{"formula": "K₂Sb₂TiS₆", "sg": "P3̄, no. 147", "xc": "MACE-MPA-0 (machine-learned potential)", "lowest zone-center optical phonon frequency (negative if imaginary) [cm⁻¹]": 55.02}
{"formula": "Ga₂SeS", "sg": "P3̄m1, no. 164", "xc": "revPBE+D3(BJ)", "second-order elastic constant C33 [GPa]": 59.04, "second-order elastic constant C44 [GPa]": 12.64, "isotropic Poisson ratio (VRH)": 0.250}
{"formula": "Mg₅Au", "sg": "R32, no. 155", "xc": "r2SCAN", "N(E) within ~0.2 eV of EF [states/eV per atom]": 0.270}
{"formula": "ThAu", "sg": "Cmcm, no. 63", "case": "+3% isotropic strain within the (001) plane", "xc": "r2SCAN", "N(E) within ~0.2 eV of EF [states/eV per atom]": 1.045, "E_strained − E_unstrained [meV atom⁻¹]": 14.37, "average in-plane stress (tensile positive) [GPa]": 2.708}
{"formula": "SnC", "sg": "P6₃mc, no. 186", "case": "-3% uniaxial strain parallel to [11̄00]", "xc": "WC", "computed bandgap energy [eV]": 0.83}
{"formula": "Co₃Al₂GeO₈", "sg": "Imm2, no. 44", "xc": "rigid-ion Morse (force field)", "mean atomic volume [Å3/atom]": 9.8}
{"formula": "TlIn₃SbBi₃", "sg": "Amm2, no. 38", "case": "-1.5% isotropic strain within the (001) plane", "xc": "r2SCAN", "mean atomic volume [Å3/atom]": 30.9}
{"formula": "WRuIr₂O₈", "sg": "Cmmm, no. 65", "xc": "LDA", "N(E) within ~0.4 eV of EF [states/eV per atom]": 0.417}
{"formula": "rocksalt ZrN", "sg": "Fm3̄m, no. 225", "case": "+1.5% isotropic strain within the (001) plane", "xc": "LDA", "remark": "without LO-TO splitting", "highest-frequency Γ mode without LO–TO splitting [cm⁻¹]": 526}
{"formula": "GeHf₅N₈", "sg": "Pm, no. 6", "xc": "mBJ", "reciprocal of the direction-averaged inverse hole effective mass [m_0]": 2.463}
{"formula": "PdNi₃", "sg": "Cmmm, no. 65", "case": "-1% uniaxial strain parallel to [001]", "xc": "PW91", "computed bandgap energy [eV]": 0.00}
{"formula": "ZrWHfC₃", "sg": "P3m1, no. 156", "case": "same cell size and shape as ZrWTaC₃", "xc": "PBEsol", "N(E) within ~0.2 eV of EF [states/eV per atom]": 0.250}
{"formula": "B2Al2P3As", "sg": "Amm2", "xc": "PBEsol", "vL (polycrystal) [km/s]": 8.108, "transverse acoustic velocity vT in polycrystalline form [km/s]": 4.765, "elastic Debye temperature θD [K]": 620.6}
{"formula": "SnSi6C7", "sg": "R3m", "case": "at 8 GPa", "xc": "GFN1-xTB (tight binding)", "mean atomic volume [Å3/atom]": 11.1}
{"formula": "CoPtSi₂", "sg": "Pm, no. 6", "case": "at 12 gigapascals", "xc": "PBEsol", "N(E) within ~0.4 eV of EF [states/eV per atom]": 0.236}
{"formula": "GeSn5N8", "sg": "I-4", "xc": "PBE", "remark": "doubtful: the gap is so narrow that the bands may be inverted", "effective mass of electrons [m_0]": 0.11}